SbSeBr (Pnma, #62) by derived from a calculation of effective masses (r2SCAN on HSE06+D3's structure, without spin-orbit coupling) → limited conduction-band density-of-states mass md from r²SCAN 0.97 m_0
SbSeI (Pnma) by derived from a calculation of effective masses (r2SCAN on HSE06+D3's structure, without spin-orbit coupling) → limited conduction-band density-of-states mass md from r²SCAN 0.92 m_0